{"formula": "InGa3TeSe3", "sg": "P3m1", "case": "Cl substituting for Se (site 2 of 3), 1 in 12", "xc": "BEEF-vdW", "remark": "doubtful: the moment doesn't fit the electron count, so bands are partly filled on this k-mesh", "computed maximum gap around the Fermi energy [eV]": 0.224, "computed energy separation between the highest filled and lowest empty states [eV]": 0.000}
{"formula": "Ta₄AlSi", "sg": "P4/mcc", "case": "niobium replacing tantalum, substituted fraction x = 1/16", "xc": "HSE", "density of states N(E) averaged over approximately EF ± 0.4 eV [states/eV per atom]": 0.446}
{"formula": "Ir₄Pt₅", "sg": "I4/mmm", "xc": "HSE", "density of states N(E) averaged over approximately EF ± 0.4 eV [states/eV per atom]": 1.075}
{"formula": "RhCoZnAl", "sg": "F4̄3m", "case": "(110) facet, film thickness 8.2 Å", "xc": "GGA-PBEsol", "density of states N(E) averaged over approximately EF ± 0.2 eV [states/eV per atom]": 0.905, "maximum site-projected spin moment [Bohr magnetons]": 0.925}
{"formula": "BaYNO", "sg": "Pca2₁", "case": "(110) facet, film thickness 10.9 Å", "xc": "r²SCAN", "electron affinity χ [eV]": 0.81}
{"formula": "In₂HfO₅", "sg": "Cmcm", "xc": "MVS", "hole eff. mass (directional harmonic avg.) [m0]": 1.505}
{"formula": "Mo2V2S5Te3", "sg": "Cm", "case": "Sb substituting for Te (site 3 of 3), 1 in 6", "xc": "PET-MAD-S 1.6 (machine-learned potential)", "remark": "doubtful: it includes the strain energy of another functional's geometry", "ΔE_sub [eV]": 0.61}
{"formula": "CaRu2BGe2", "sg": "P4/mmm", "case": "neutral Ca-on-Ru antisite, 24-atom cell, from the pure elements", "xc": "WC", "remark": "doubtful: it includes the strain energy of another functional's geometry", "E_form [eV]": 2.41}